[r2SCAN] HfNV2 [P4/nmm] (remark: without LO-TO splitting): top zone-centre optical mode = 524 cm^-1
[HSE06] SSe3Sr4 [P4/mmm] (remark: without LO-TO splitting): top zone-centre optical mode = 224 cm^-1
[MACE-MPA-0 (machine-learned potential)] MgN2SrZn [I4mm] (remark: without LO-TO splitting): top zone-centre optical mode = 727 cm^-1
[SevenNet-0 (machine-learned potential)] Ba3Cu2O5Sc2Se2 [I4/mmm] (remark: without LO-TO splitting): top zone-centre optical mode = 650 cm^-1
[PET-OMat-S (machine-learned potential)] Ir4Mg3Zr [Im-3m] (remark: without LO-TO splitting): top zone-centre optical mode = 327 cm^-1
[r²SCAN+rVV10] Mo4S3SeTe4 [P3m1] (remark: without LO-TO splitting): top zone-centre optical mode = 374 cm^-1
[SevenNet-0 (machine-learned potential)] Mg5S4Te [I-4m2], biaxially strained by +2.25% in the (001) plane (remark: without LO-TO splitting): top zone-centre optical mode = 328 cm^-1
[optB88-vdW] InO3Sc [Imma] (remark: without LO-TO splitting): top zone-centre optical mode = 663 cm^-1